Relaxed structures from a DFT study of gaseous PdH(hfac); name: (hexafluoroacetylacetonato)hydridopalladium

They can include metastable forms and fragments. An ion may have rearranged or come apart. Learned potentials proposed many of the starting structures.

The neutral form of PdH(hfac) (5 C, 6 F, 2 H, 2 O and 1 Pd atoms, singlet), relaxed in ωB97X-D3(BJ):
16
pbc="F F F"
Pd -1.355 -1.279 2.047
H -2.729 -1.079 2.627
F 2.828 -0.499 -1.216
C 2.411 -1.227 -0.168
F 2.458 -2.52 -0.52
F 3.278 -1.035 0.838
C 0.979 -0.857 0.292
O 0.568 -1.566 1.237
C 0.317 0.195 -0.37
C -0.974 0.635 -0.067
C -1.562 1.805 -0.894
F -1.92 2.809 -0.081
F -2.651 1.393 -1.559
F -0.691 2.293 -1.791
O -1.802 0.23 0.8
H 0.845 0.701 -1.174

The cation of PdH(hfac) (5 C, 6 F, 2 H, 2 O and 1 Pd atoms, charge +1, doublet), relaxed in ωB97X-D3(BJ):
16
pbc="F F F"
Pd -0.16 -2.626 1.759
H -2.298 -0.55 1.596
F 2.325 -0.165 -2.123
C 2.596 -0.283 -0.817
F 3.538 -1.191 -0.636
F 3.01 0.901 -0.35
C 1.288 -0.676 -0.069
O 1.321 -1.702 0.604
C 0.168 0.236 -0.258
C -1.045 0.17 0.323
C -2.148 1.188 -0.01
F -2.861 1.419 1.111
F -2.972 0.664 -0.922
F -1.65 2.327 -0.46
O -1.444 -0.786 1.192
H 0.333 1.073 -0.94

The anion of PdH(hfac) (5 C, 6 F, 2 H, 2 O and 1 Pd atoms, charge -1, doublet), relaxed in ωB97X-D3(BJ):
16
pbc="F F F"
Pd -0.236 -2.987 0.613
H 0.188 -4.448 0.138
F -2.773 0.974 1.947
C -1.438 1.171 1.922
F -1.241 2.444 1.512
F -1.002 1.102 3.197
C -0.739 0.098 1.041
O -0.945 -1.06 1.446
C 0.004 0.566 -0.056
C 0.699 -0.283 -0.954
C 1.468 0.415 -2.116
F 2.783 0.121 -2.064
F 1.373 1.766 -2.117
F 1.011 -0.006 -3.311
O 0.799 -1.513 -0.973
H 0.048 1.638 -0.225
